gas-phase dissociative ionization e⁻ + Se(NH2)(NHtBu) → Se(NH2)⁺ + NHtBu + 2 e⁻ / CCSD(T)//ωB97X-D3(BJ) (remark: not checked against measurements) / thermochemical threshold energy at 0 K: 10.72 eV
gas-phase dissociative ionization e⁻ + Hf(NMe2)2(OEt) → Hf(NMe2)(OEt) + NMe2⁺ (rearranged) + 2 e⁻ / B2GP-PLYP-D3(BJ)//ωB97X-D3(BJ) (remark: not checked against measurements) / thermochemical threshold energy at 0 K: 9.48 eV
gas-phase dissociative ionization e⁻ + TeCl(OSiMe3) → Te(OSiMe3)⁺ + Cl + 2 e⁻ / CCSD(T)//ωB97X-D3(BJ) (remark: not checked against measurements) / thermochemical threshold energy at 0 K: 10.59 eV
the gas-phase dissociative electron attachment e⁻ + MoO2(NH2)(iPr-amd) → MoO2(NH2)⁻ + iPr-amd, iPr-amd: N,N'-diisopropylacetamidinato / r²SCAN-D4//ωB97X-D3(BJ) (remark: not checked against measurements) / thermochemical threshold energy at 0 K: 2.34 eV
the gas-phase dissociative ionization e⁻ + BMe2(hfac) → BMe2 + hfac⁺ (rearranged) + 2 e⁻, hfac: hexafluoroacetylacetonato / PBE0-D3(BJ)//ωB97X-D3(BJ) (remark: not checked against measurements) / thermochemical threshold energy at 0 K: 15.56 eV
the gas-phase ion-pair formation e⁻ + CoCp(C2Me2)(CO) → CoCp(CO)⁻ + MeC≡CMe⁺ + e⁻, C2Me2: 2-butyne / ωB97M-V//ωB97X-D3(BJ) (remark: not checked against measurements; the double hybrid and the other functionals disagree; spin-contaminated) / thermochemical threshold energy at 0 K: 9.11 eV
gas-phase dissociative electron attachment e⁻ + Sc(iPr)Cl2 → ScCl2 + iPr⁻ / B2GP-PLYP-D3(BJ)//ωB97X-D3(BJ) (remark: not checked against measurements) / thermochemical threshold energy at 0 K: 3.19 eV
gas-phase dissociative ionization e⁻ + Fe(CO)4(NMe3) → Fe(CO)3(NMe3)⁺ + CO + 2 e⁻ / B2GP-PLYP-D3(BJ)//ωB97X-D3(BJ) (remark: not checked against measurements; the double hybrid and the other functionals disagree; a ground state's spin is unsure) / thermochemical threshold energy at 0 K: 9.23 eV
gas-phase dissociative ionization e⁻ + ScCp2(SiH3) → ScCp2⁺ + SiH3 + 2 e⁻ / r²SCAN-D4//ωB97X-D3(BJ) (remark: not checked against measurements) / thermochemical threshold energy at 0 K: 7.51 eV
the gas-phase dissociative electron attachment e⁻ + TiCp(OH)2 → Ti(OH)2 + Cp⁻ / CCSD(T)//ωB97X-D3(BJ) (remark: not checked against measurements) / thermochemical threshold energy at 0 K: 2.42 eV
gas-phase dissociative ionization e⁻ + Pt(CO)3(SMe2) → Pt(CO)3⁺ + Me2S + 2 e⁻ / B2GP-PLYP-D3(BJ)//ωB97X-D3(BJ) (remark: not checked against measurements) / thermochemical threshold energy at 0 K: 9.30 eV
gas-phase dissociative electron attachment e⁻ + GeH(NMe2)2 → GeH(NMe2) + NMe2⁻ / CCSD(T)//ωB97X-D3(BJ) (remark: not checked against measurements) / thermochemical threshold energy at 0 K: 0.77 eV
gas-phase dissociative attachment (e + Co(CF3)(CO)4 → CO + Co(CF3)(CO)3⁻) / ωB97M-V//ωB97X-D3(BJ) (remark: not checked against measurements; the double hybrid and the other functionals disagree) / thermochemical threshold energy at 0 K: -0.97 eV
gas-phase dissociative ionization e⁻ + Nb(iPr)Cl4 → NbCl4⁺ + iPr + 2 e⁻ / ωB97M-V//ωB97X-D3(BJ) (remark: not checked against measurements) / thermochemical threshold energy at 0 K: 9.25 eV
gas-phase ion-pair formation e⁻ + Si(SiMe3)F3 → SiF3⁻ + SiMe3⁺ + e⁻ / CCSD(T)//ωB97X-D3(BJ) (remark: not checked against measurements) / thermochemical threshold energy at 0 K: 7.64 eV
the gas-phase ion-pair formation e⁻ + Co(CF3)(CO)3 → Co(CF3)(CO)2⁻ + CO⁺ + e⁻ / B2GP-PLYP-D3(BJ)//ωB97X-D3(BJ) (remark: not checked against measurements; the double hybrid and the other functionals disagree; a ground state's spin is unsure; spin-contaminated) / thermochemical threshold energy at 0 K: 14.64 eV
gas-phase dissociative ionization e⁻ + PdCpH → PdCp + H⁺ + 2 e⁻ / PBE0-D3(BJ)//ωB97X-D3(BJ) (remark: not checked against measurements; a structure keeps a stray imaginary mode) / thermochemical threshold energy at 0 K: 16.02 eV
gas-phase dissociative electron attachment e⁻ + LaH(NEtMe)2 → LaH(NEtMe) + NEtMe⁻ / B2GP-PLYP-D3(BJ)//ωB97X-D3(BJ) (remark: not checked against measurements) / thermochemical threshold energy at 0 K: 3.01 eV
gas-phase dissociative attachment (e + SbCl2(NiPr2) → NiPr2 + SbCl2⁻) / r²SCAN-D4//ωB97X-D3(BJ) (remark: not checked against measurements; a ground state's spin is unsure) / thermochemical threshold energy at 0 K: 0.43 eV
Pd(OH)⁺ + Me-amd + 2 e⁻ dissociative-ionization channel of e⁻ + Pd(OH)(Me-amd) in the gas phase, Me-amd: N,N'-dimethylacetamidinato / PBE0-D3(BJ)//ωB97X-D3(BJ) (remark: not checked against measurements) / thermochemical threshold energy at 0 K: 11.56 eV
ion-pair process e⁻ + NbCl5(NH3) → [NbCl5]⁻ + [NH3]⁺ + e⁻ (gas phase) / CCSD(T)//ωB97X-D3(BJ) (remark: not checked against measurements) / thermochemical threshold energy at 0 K: 8.02 eV
gas-phase ion-pair formation e⁻ + Zn(dmp)2 → Zn(dmp)⁻ (rearranged) + dmp⁺ (rearranged) + e⁻, dmp: 3-dimethylaminopropyl / r²SCAN-D4//ωB97X-D3(BJ) (remark: not checked against measurements) / thermochemical threshold energy at 0 K: 7.79 eV
gas-phase dissociative ionization e⁻ + AsCl2(hmds) → AsCl(hmds)⁺ + Cl + 2 e⁻, hmds: bis(trimethylsilyl)amido / ωB97M-V//ωB97X-D3(BJ) (remark: not checked against measurements) / thermochemical threshold energy at 0 K: 9.95 eV
gas-phase dissociative electron attachment e⁻ + Mo(NCMe)2 → Mo(NCMe)⁻ + MeCN, NCMe: acetonitrile / B2GP-PLYP-D3(BJ)//ωB97X-D3(BJ) (remark: not checked against measurements; a ground state's spin is unsure) / thermochemical threshold energy at 0 K: 1.36 eV
gas-phase dissociative attachment (e + Cr(C2H4)(CO)4 → C2H4 + Cr(CO)4⁻) / ωB97M-V//ωB97X-D3(BJ) (remark: not checked against measurements) / thermochemical threshold energy at 0 K: -0.18 eV
the gas-phase dissociative electron attachment e⁻ + VO(OEt)3 → V(OEt)3⁻ + O / ωB97M-V//ωB97X-D3(BJ) (remark: not checked against measurements) / thermochemical threshold energy at 0 K: 4.94 eV
gas-phase dissociative ionization e⁻ + PCl2(hmds) → PCl2⁺ + hmds + 2 e⁻, hmds: bis(trimethylsilyl)amido / PBE0-D3(BJ)//ωB97X-D3(BJ) (remark: not checked against measurements) / thermochemical threshold energy at 0 K: 12.25 eV
gas-phase dissociative ionization e⁻ + Sn(OH)(iPr-amd) → Sn(OH) + iPr-amd⁺ (rearranged) + 2 e⁻, iPr-amd: N,N'-diisopropylacetamidinato / ωB97M-V//ωB97X-D3(BJ) (remark: not checked against measurements) / thermochemical threshold energy at 0 K: 9.09 eV
gas-phase dissociative ionization e⁻ + Mo(NtBu)(OH) → Mo(NtBu)⁺ + OH + 2 e⁻ / CCSD(T)//ωB97X-D3(BJ) (remark: not checked against measurements; some of this molecule's thresholds have a large triples correction) / thermochemical threshold energy at 0 K: 11.07 eV
gas-phase dissociative ionization e⁻ + TiF2(NMe2) → TiF2 + NMe2⁺ (rearranged) + 2 e⁻ / B2GP-PLYP-D3(BJ)//ωB97X-D3(BJ) (remark: not checked against measurements) / thermochemical threshold energy at 0 K: 9.45 eV
gas-phase dissociative ionization e⁻ + La(tBu)Cl2 → LaCl2 + tBu⁺ + 2 e⁻ / CCSD(T)//ωB97X-D3(BJ) (remark: not checked against measurements) / thermochemical threshold energy at 0 K: 9.40 eV
gas-phase ion-pair formation e⁻ + HfCl2(NMe2) → HfCl2⁻ + NMe2⁺ (rearranged) + e⁻ / PBE0-D3(BJ)//ωB97X-D3(BJ) (remark: not checked against measurements) / thermochemical threshold energy at 0 K: 8.71 eV